Calculated properties

r2SCAN on HSE06 geometries gives the Nb$_{Hf}$-C$_{O}$ associate in m-HfO$_2$ (charge +2, spin 1/2, on the O site with 3 Hf at a mean 2.08 Å, about C1 symmetry, nucleus: O with 1 Nb at 2.13 Å and 3 Hf at 2.13 to 2.33 Å, 2.76 Å from the atom with the most spin) an oxygen-17 quadrupole coupling constant (QCC) of 1.19 MHz and a spin-up minus spin-down electron count in the atom's Voronoi cell of 0.017 electrons.

r2SCAN-D4//ωB97X-D3(BJ) predicts that gaseous WCl5(OSiMe3) (name: pentachloro(trimethylsiloxo)tungsten) (remark: not checked against measurements; the ion is at best metastable) has an adiabatic ionization potential of 9.32 eV.

PBEsol ΔSCF on r2SCAN+rVV10 geometries predicts that a surface Ti atom (bonded to 8 Si, and to Cl of the adsorbate; 0.1 Å above the adsorbate-free surface's top heavy atom; one of 2 alike) beside intact adsorbed MoOCl4 on clean C54 TiSi$_2$(001) surface (coverage 0.64 per nm²) (remark: its lab check passed, but had no case like this; the thin slab distorts; the surface is metastable, as it has a lower form; partly dissociated, with a bond stretched by over 18%; at best metastable, as a reacted form is lower) has a Ti 2p3/2 chemical shift referenced to the substrate's own Ti 2p3/2 line of 0.61 eV.

HSE06 on r2SCAN geometries predicts that an O atom (bonded to 2 In and 1 Ga; to 4 In without the defect; 2.20 Å from the defect) at interstitial H (charge -1; as a hydroxyl; nearest metals In at 2.5 Å, Ga at 2.7 Å, In at 2.8 Å, In at 2.8 Å and Ga at 2.9 Å) in indium gallium oxide (amorphous, 2 In per 1 Ga) (remark: such values missed their lab check; a learned potential made the glass; it may ionize in a larger cell; metals trap two of the electrons, and in HSE06 such forms are almost never as stable as charge +1; includes a lasting rearrangement of the glass) has a ¹⁷O NMR quadrupolar coupling parameter C_Q of 3.81 MHz.

DFT (PBEsol) predicts that cubic Co (space group No. 225) (in shear on (111) along [1-10], other stresses relaxed) has a bond length d of the most stretched Co–Co pair at a shear strain of 0% of 2.452 angstrom, a bond length d of the most stretched Co–Co pair at a shear strain of 1.4% of 2.465 angstrom, a bond length d of the most stretched Co–Co pair at a shear strain of 3.5% of 2.486 angstrom, a bond length d of the most stretched Co–Co pair at a shear strain of 7% of 2.525 angstrom, a bond length d of the most stretched Co–Co pair at a shear strain of 10.5% of 2.567 angstrom and a bond length d of the most stretched Co–Co pair at a shear strain of 12.2% of 2.590 angstrom.

DFT (r2SCAN) predicts that decohesion between adjacent (10$\bar{1}$1) planes in hexagonal TaN (space group No. 189) (ε-phase structure, cut between atomic planes 0.53 Å apart, with N outermost on both sides) (remark: r2SCAN probably overstates the clean faces' magnetism) has a max. atomic magnetic moment (rigid opening displacement δ = 1.4 Å) of 0.14 μ_B, a max. atomic magnetic moment (rigid opening displacement δ = 1.9 Å) of 0.17 μ_B, a max. atomic magnetic moment (rigid opening displacement δ = 2.6 Å) of 0.12 μ_B, a max. atomic magnetic moment (rigid opening displacement δ = 3.6 Å) of 0.11 μ_B and a maximum atomic moment m$_{max}$ in the large-separation limit of rigid cleavage of 0.12 μ_B.

r2SCAN on HSE06 geometries predicts that the V$_{N}$-S$_{N}$ associate in wurtzite AlN (charge +1, spin 1/2, about C1 symmetry, nucleus: S with 4 Al at 2.21 to 2.27 Å, part of the defect, 2.27 Å from the atom with the most spin) (remark: the isotropic part lacks core polarization) has an isotropic hyperfine parameter a for ³³S of 1.68 MHz and an anisotropic ³³S hyperfine parameter b (A∥ = a + 2b) of 0.16 MHz.

DD-RSH-CAM predicts that Ti$_{i}$ in tetragonal ZrSiO$_4$ (space group No. 141) (remark: a lower state may be missing; less sure for a partly filled d or f shell; this method missed its lab check) has a transition level ε(4+/3+) measured from the VBM of 2.92 eV, a transition level ε(4+/3+) measured down from the CBM of 5.07 eV, a transition level ε(3+/2+) measured from the VBM of 4.41 eV, a transition level ε(3+/2+) measured down from the CBM of 3.58 eV, a transition level ε(2+/+) measured from the VBM of 5.82 eV and a transition level ε(2+/+) measured down from the CBM of 2.18 eV.

RPBE-D3//r2SCAN+rVV10 gives XeF2 adsorbed on bare GaN(10-10) (coverage 1.01 per nm², intact) (remark: not checked against measurements; at best metastable, as a reacted form is lower in r2SCAN+rVV10) a ΔE$_{ads}$ (negative means binding) of -0.83 eV.

PBEsol on HSE06 geometries predicts that the V$_{O}$-F$_{O}$ associate in bixbyite Y$_2$O$_3$ (charge 0, spin 1/2, about C1 symmetry, nucleus: Y with 6 O at 2.24 to 2.36 Å, 3.76 Å from the atom with the most spin) (remark: hardly checked against measurements for such a metal; the orbital term is left out, and may be large; the isotropic part lacks core polarization) has an isotropic HFCC of ⁸⁹Y of -10.6 MHz and an anisotropic ⁸⁹Y hyperfine parameter b (A∥ = a + 2b) of -1.91 MHz.

r2SCAN+rVV10 predicts that the reaction O-H* + O-Ge(OH)3* → (O)2Ge(OH)2* + H2O (condensation; following O-H* + GeCl4 → O-GeCl3* + HCl and then O-GeCl3* + H2O → O-GeCl2(OH)* + HCl and then O-GeCl2(OH)* + H2O → O-GeCl(OH)2* + HCl and then O-GeCl(OH)2* + H2O → O-Ge(OH)3* + HCl; the grafted Ge is bonded to one O of the surface) on amorphous SiO2 with 4.1 OH per nm² (1.45 nm² cell) (remark: not checked against measurements; one patch of a glass that a learned potential made) has a barrier height ΔE‡ of 0.58 eV.

r2SCAN ΔSCF predicts that an In atom (with a share of the trapped electrons; neighbours O at 2.14, 2.20, 2.24 and 2.36 Å; H at 2.03 Å; nearest metal In at 2.89 Å; 1.85 Å from the defect) at an O vacancy with one H 2.6 Å away (charge -1; as H on metal; the missing O was bonded to 2 In and 2 Zn; the metals nearest to the vacant site are In at 1.6 Å, In at 1.9 Å, Zn at 2.6 Å, Zn at 2.7 Å and Zn at 2.9 Å) in amorphous In-Ga-Zn oxide (In:Ga:Zn = 5:1:6) (remark: not checked against measurements; a learned potential made the glass; it may ionize in a larger cell; metals trap two of the electrons, and in HSE06 such forms are almost never as stable as charge +1; without the cell's charged background, about 0.2 eV higher per unit of positive charge) has a ΔBE(In 3d) relative to the In mean in the defect-free film of -0.31 eV.

rev-vdW-DF2 gives the reaction chd* → cyclo[CH2CHCHCHCHCH]* + H* on Mo(110) precovered with 2.3 acac per nm² (1.75 nm² cell, acac: acetylacetonate, chd: 1,3-cyclohexadiene) (remark: this method missed its lab check on clean surfaces' barriers; the layer has a lower arrangement that the search missed) a barrier height from the adsorbed reactant to the transition state of 0.24 eV.

DD-PBE0 on HSE06 geometries predicts that the Mg$_{Si}$-Mg$_{Si}$ associate in 4H-SiC (4H polytype, charge 0, spin 2, on the hexagonal site of Si and the quasi-cubic site of Si, about C1 symmetry, nucleus: C with 2 Si at 1.81 to 1.82 Å and 2 Mg at 2.06 to 2.09 Å, with the most spin) (remark: a state with opposed spins is lower; the ground state is unsure) has a ¹³C Fermi contact term a of 10.4 MHz, a b(¹³C) (where A∥ = a + 2b) of 11.5 MHz and a spin-up minus spin-down electron count in the atom's Voronoi cell of 0.647 electrons.

r2SCAN+rVV10//rev-vdW-DF2 gives the reaction Mo((CH3)3CN)2(N(CH3)2)2* → Mo(CH3C(CH2)(CH3)N)((CH3)3CN)(N(CH3)2)2* + H* on Si-terminated tetragonal MoSi2(112) precovered with 3.6 I per nm² (1.65 nm² cell) (remark: the same calculation in rev-vdW-DF2 missed its lab check on clean surfaces' barriers; the barrier may be too high, as the path starts above the reactants' lowest state; it binds differently on the clean surface) a change in apparent activation energy relative to the clean surface, both measured from the gas phase of 0.56 eV.

PBE0-D3(BJ)/SMD//B3LYP-D4 predicts that CH$_3$COOH + Ti(OH)$_3$(OTi(OH)$_3$) → Ti(OH)$_3$(OC(O)(CH$_3$)) + Ti(OH)$_4$ (aqueous phase) (undissociated molecules at 1 mol/L in pure water, no explicit solvent) (remark: checked against only a few measurements) has a ΔG$_{rxn}$ at 25 °C of 23.7 kJ/mol.

RPBE gives the oxygen vacancy near the interface of a HfO$_2$/SiO$_2$ bilayer on (001)-oriented Si$_{0.75}$Ge$_{0.25}$ strained to the lattice parameter of Si (0.3 Å into the Si0.75Ge0.25 from interface 1, the upper (001) face of Si0.75Ge0.25 against SiO2, total charge 0, reaction: Si-Si + H2S → Si-SH + H-Si) (remark: one path at one site in one model; an end point may not be fully relaxed; the path dips below its end; not checked against measurements) a reaction energy (negative = exothermic) of 1.60 eV.

HSE06 on r2SCAN geometries predicts that a Zn atom (bonded to 4 O; 2.62 Å from the defect) at interstitial H (charge +1; as a hydroxyl; nearest metals Ga at 2.4 Å, Zn at 2.5 Å, Zn at 2.6 Å, Ga at 2.8 Å and Ga at 3.1 Å) in amorphous Ga-Zn oxide (Ga:Zn = 2:1) (remark: such values missed their lab check; a learned potential made the glass) has a nuclear quadrupole coupling constant C_Q of ⁶⁷Zn of 21.5 MHz.

RPBE gives a single Ag adatom on Cu(110) under 1.5% of biaxial tension (remark: the same calculation in r2SCAN+rVV10 missed its lab check on metal adatoms) an energy of adsorption from the free atom (negative for stable adsorption) of -2.111 eV.

DFT (r2SCAN) gives Ga on Si's site near the interface of pseudomorphic Si0.75Ge0.25 on Si(001) (2.0 Å into the Si from interface 1, at a site bonded to 4 Si) (remark: one site in one model; shallow levels aren't counted) a thermodynamically stable charge state for all Fermi levels in the Si$_{0.75}$Ge$_{0.25}$ gap of -1 e.

CCSD(T)//ωB97X-D3(BJ) predicts that the gas-phase dissociative ionization e⁻ + BMe2(OCH2CF3) → BMe(OCH2CF3) + CH3⁺ + 2 e⁻ (remark: not checked against measurements) has a thermochemical reaction threshold ΔE(0 K) of 14.21 eV.

LAK on r2SCAN geometries gives an O atom (bonded to 3 Ga at 1.85 to 1.93 Å) (the higher in coupling of 2 such) in indium gallium oxide (amorphous, 1 In per 5 Ga) (defect-free, quenched sample 3) (remark: such values missed their lab check; a learned potential made the glass) a ¹⁷O NMR quadrupolar coupling parameter C_Q of 6.35 MHz.

HISS predicts that interstitial C near the interface of SiO2 on Si(001) (model 2) (1.3 Å into the Si from interface 1, bonded to 3 Si at charge +1, bonded to 3 Si at charge -2) (remark: one site in one model; includes a wider rearrangement of the stack; the defect moves or rebonds away from this site; the same calculation in HSE06 missed its lab check) has an ε(+1/0) − E$_{VBM}$, Si of 0.16 eV.

LAK on r2SCAN geometries predicts that an O atom (bonded to 2 In and 2 Zn; 2.76 Å from the defect) at interstitial H (charge -1; as H on metal; nearest metals Zn at 1.7 Å, In at 2.0 Å, Zn at 2.5 Å, In at 3.1 Å and In at 3.3 Å) in amorphous In-Zn oxide (In:Zn = 2:1) (remark: such values missed their lab check; a learned potential made the glass; usually not the lowest form at this charge; includes a lasting rearrangement of the glass) has a ¹⁷O NMR quadrupolar coupling parameter C_Q of -1.87 MHz.

BEEF-vdW on rescaled rev-vdW-DF2 geometries gives inward diffusion of F at the stepped Ir(211) surface (the most weakly bound atom of an adsorbed layer of 5.5 F atoms/nm² (4 per cell), with the others left on the surface, from its most stable site on the surface to that up to 2.15 Å deep) (remark: not checked against measurements; the saddle leads to a state with a displaced host atom) a ZPE-uncorrected overall barrier of 4.72 eV.

LC-ωPBE-D3(BJ)/SMD//B3LYP-D4 gives aqueous Si-N bond scission in SiF$_3$-NHSiH$_3$ (a cluster representing silicon nitride) by H$_3$PO$_4$ in the presence of H$_3$O⁺ (3 further explicit waters, etchant at 1 mol/L, its parts already together, associative path) (remark: this method missed its lab check; the change with temperature is unreliable; ωB97M-V's Si-N barriers are far below those from measured etch rates) a base-10 logarithm of the per-bond Eyring rate in s⁻¹ at 160 °C and a pre-associated etchant concentration of 1 mol L⁻¹ of 5.3.

r2SCAN+rVV10 gives a shorted capacitor of wurtzite Al0.67Sc0.33N (0001) on Pt(111) and under Ti(0001) (8 cation planes thick, ordered alloy with zigzag chains of the rarer cation, fcc Pt and hcp Ti strained to fit the film, single domain, polarized toward the top interface, at the interface that the polarization points toward) (remark: not checked against measurements; an electrode reconstructed; an interface reacted) a N$_{contacts}$/A for N(film)–Ti(electrode) of 54.3 per nm², a minimum distance between N in the film and Ti in the electrode of 1.99 angstrom, an average N(film)–Ti(electrode) bond length of 2.09 angstrom, a N$_{contacts}$/A for Al(film)–Ti(electrode) of 21.7 per nm², a minimum distance between Al in the film and Ti in the electrode of 2.59 angstrom and an average Al(film)–Ti(electrode) bond length of 2.92 angstrom.

harmonic transition-state theory on rev-vdW-DF2 gives the surface reaction Si$_3$H$_8$_ad → SiH$_3$SiHSiH$_3$_ad + H_ad on Si-terminated WSi$_2$(112) (tetragonal phase) in the presence of 12.9 coadsorbed O per nm² (1.24 nm² cell) (remark: this method missed its lab check on clean surfaces' barriers; the surface itself rearranges; may include a further rebuilding of the surface) a base-10 logarithm of the per-site reverse rate constant in s⁻¹ at 300 °C and unit coverages of -0.4 and a log10 of the probability of reaction per impinging gas molecule at 300 °C, provided the layer does not block it of -9.8.

rev-vdW-DF2 on r2SCAN+rVV10 geometries gives the reaction Ti-O + NH3 → Ti-NH2 + H-O of one molecule with one Ti-O bond in amorphous TiSi2O6 (at one 1.93 Å bond picked as typical, with the attacked Ti bonded to 5 O, and the leaving O to 3 Ti at angles of 92° and 128° to the bond) (remark: barely checked against measurements; a learned potential made the glass; other bonds change too; probably about 0.2 eV too low, to judge by coupled cluster on molecules; the search is unsure in glasses with a metal) an E(TS) − E(free molecule) − E(empty glass) of 1.09 eV.

DFT (r2SCAN) gives N_O in the TiN(001)/m-HfO$_2$(010)/TiN(001) stack with 7.5 excess O per nm² (4.5 Å from the electrode's outer plane at interface 1, in the monoclinic HfO2, at a site bonded to 3 Hf, 9.4×10¹³ per cm²) (remark: one site in one model) a charge state q(E$_F$ = E$_F$,electrode) of -1 e, an electrons donated by the defect to the electrode (Bader) of -0.35, a net atomic charge of N from Bader analysis of -1.70 e and a d(N–Hf), shortest bond of the N atom of 2.030 angstrom.

PBE0-D3(BJ)//ωB97X-D3(BJ) gives the reactant complex of the gas-phase protolysis Ga(OH)F2 + H2O → Ga(OH)2F + HF (singlet) (remark: not checked against measurements) an enthalpy minus the summed enthalpies of the isolated reactants, all at 298 K of -88.2 kJ/mol.

DFT (r2SCAN) predicts that the V$_{Al}$-O$_{i}$ associate in trigonal Al$_3$Pd$_2$ (space group No. 164) (vacancy on the 2d Al site) (remark: only metastable, as the same atoms are lower as a pair) has a point-defect relaxation volume from a 180-site supercell calculation of 2.7 Å3, a separation between the defect atom and its nearest Al neighbour of 1.87 angstrom, a d(O–vac) of 2.11 angstrom and a Q$_{Bader}$(O), defect atom of -1.68 e.